wurtzite AlN (P63mc), Y on Al's site next to a vacancy of Al, charge 0, spin 3/2, about Cs symmetry, nucleus: N with 3 Al at 1.87 to 1.90 Å and 1 Y at 2.61 Å, 3.46 Å from the atom with the most spin by DD-PBE0 on HSE06 geometries -> ¹⁴N isotropic hyperfine coupling constant 5.30 MHz, ¹⁴N dipolar HFCC A_dip (A∥ = A_iso + 2A_dip) 3.14 MHz, e²Qq/h (¹⁴N) 0.65 MHz, net spin within the atom's Voronoi cell 0.192 electrons